r2SCAN predicts that a neutral Y vacancy defect in GdYGa2O6 [Pmc2_1, orthorhombic] (Y-rich) has an energy of formation of 13.74 eV. r2SCAN predicts that perovskite KTaO3 has a modulus of rigidity (G) of 136 GPa and a modulus of elasticity in tension of 336 GPa. When KTaO3 (Pm-3m) is measured, the shear modulus is 124 GPa and the Young's modulus is 316 GPa. r2SCAN gives a neutral Zn vacancy in Ba2ZnP2 [Ibam] a net magnetic moment of the vacancy supercell relative to the pristine supercell of 0.00 Bohr magnetons. r2SCAN gives Hf7Mo(P2O7)8 [P1, triclinic] a crystallographic density Dx of 3.90 g/cm^3, an energy relative to competing phases of 0 meV per atom and an E_coh of 6.10 eV/atom. r2SCAN gives a (110)-oriented chalcopyrite AgInSe2 surface [I-42d, tetragonal] a r2SCAN E_ads(CH4, molecular) of -0.12 eV. PBEsol predicts that Sc4Sn3 [I-43d] has a compression modulus of 76 GPa. r2SCAN+rVV10 gives orthorhombic CaNbO3 a degree of elongation of the equilibrium particle shape of 1.05, a particle flatness (Wulff model) of 1.03, a Wulff area ratio A_{hkl}/A_total for the dominant form of 22 %, an average surface energy of the equilibrium crystal shape of 1.55 J m-2, an energy of formation of a 5 nm nanocrystal of -2.969 eV/atom and a Wulff shape sphericity Ψ of 0.96. r2SCAN+rVV10 predicts that CaBiO2Cl [P21/m] has a magnetization M of 0.00 μ_B/atom. r2SCAN predicts that the (11-20) surface of Ni2ZnGe2 [P-3m1] (no spin) has a work function of 4.70 eV. r2SCAN predicts that the (100) surface of CaIrSi2 [Cmcm] has a γ_surf of 1.29 J m-2. r2SCAN predicts that Mn6Si2B [P-62m, hexagonal] has a compression modulus of 133 GPa. DD-RSH-CAM with spin-orbit coupling predicts that LuInO3 [P6_3cm, hexagonal] has a theoretical Eg of 4.47 eV.